DFT results

At the r2SCAN+rVV10 level, Pr2Zn2I (P-6m2, No. 187) shows an elongation of the equilibrium morphology of 1, a flatness of the Wulff construction of 1.8, a fractional area of the dominant set of symmetry-equivalent faces on the Wulff polyhedron of 32 %, an area-averaged γ of the equilibrium crystal shape (ECS) of 0.84 J m⁻², a formation energy of a 5 nm nanoparticle of -0.572 eV/atom and an equilibrium crystal shape (ECS) sphericity Ψ of 0.91.
According to r2SCAN meta-GGA, the (110) surface of CaCu4Ag (Cmmm) has a surface energy of 1.23 J m⁻².
At the r2SCAN+U level, Ba7FeTi20O36 (Cm, No. 8) shows a modulus of rigidity of 91 GPa and an E of 227 GPa.
At the r2SCAN meta-GGA level, Cu5Al (P-62m, No. 189) shows a proportion of the equilibrium crystal habit covered by {0001} faces of 20.1 %.
According to GGA-PBEsol, ThCu4Au (F-43m, No. 216) has a mean atomic volume of 15.2 Å3/atom.
At the r2SCAN+rVV10 level, LaCuTeS (P2_1/c, No. 14) shows a bulk modulus of 69 GPa.
According to r2SCAN meta-GGA, CdTi3N2 (P6_3/mmc, No. 194) has a density of 6.20 g/cc, a ΔE vs. competing phases of 20 meV/atom, a crystal binding energy relative to isolated atoms of 5.50 eV/atom and an electronic density of states at the Fermi level N(EF) of 0.29 per eV per atom.
According to r2SCAN+U, Li2FeScO4 (Imma, No. 74) has a bulk modulus of 128 GPa.
At the r2SCAN+rVV10 level, Ag3NbTe4 (P-43m, No. 215) shows a density of 6.03 g/cc, a ΔE vs. competing phases of 5 meV/atom and a crystal binding energy relative to isolated atoms of 3.52 eV/atom.
According to HSE06, as a correction to r2SCAN+rVV10, the (012) surface of Sn4(CO3)Cl6·H2O (P21/m) has a HSE06 depth of the valence band maximum below the vacuum level of 6.70 eV.
At the r2SCAN+rVV10 level, 1T-vanadium disulfide shows a mean atomic volume of 17.6 Å3/atom.
At the r2SCAN meta-GGA level, a (201)-oriented surface of ScNb2Si2 (P4/mbm, No. 127) shows a workfunction of 4.06 eV.
According to r2SCAN+rVV10, SrSn3Se4 (Pm, No. 6) has a magnetic moment of 0.00 μB per atom.
According to r2SCAN meta-GGA, Mo2Ni3Si Laves phase has a density of 9.12 g/cc, a ΔE vs. competing phases of 7 meV/atom, a crystal binding energy relative to isolated atoms of 5.31 eV/atom and an electronic density of states at the Fermi level N(EF) of 0.70 per eV per atom.
According to GGA-PBEsol, CeMo2Si2C (P4/mmm, No. 123) has a magnetic moment of 0.00 μB per atom.
At the r2SCAN meta-GGA level, Bi31CoO32Se16 (P4mm, No. 99) shows a density of 9.29 g/cc, a ΔE vs. competing phases of 22 meV/atom, a crystal binding energy relative to isolated atoms of 3.61 eV/atom and an electronic density of states at the Fermi level N(EF) of 0.20 per eV per atom.